* Mo(HF)(NH)F5_ads → Mo(NH)F5_ads + HF_ads on Mo2N(001) (β phase, Mo/N surface termination): harmonic transition-state theory on optB88-vdW//rev-vdW-DF2 (remark: the same calculation in rev-vdW-DF2 missed its lab check on barriers; a bond is so stretched that an adsorbate may be little more than its pieces; only an estimate, as no saddle converged) log10(k_1/s⁻¹), forward step, T = 200 °C 12.4, log10(k_1/s⁻¹), forward step, T = 300 °C 12.4, log10(k_1/s⁻¹), forward step, T = 400 °C 12.4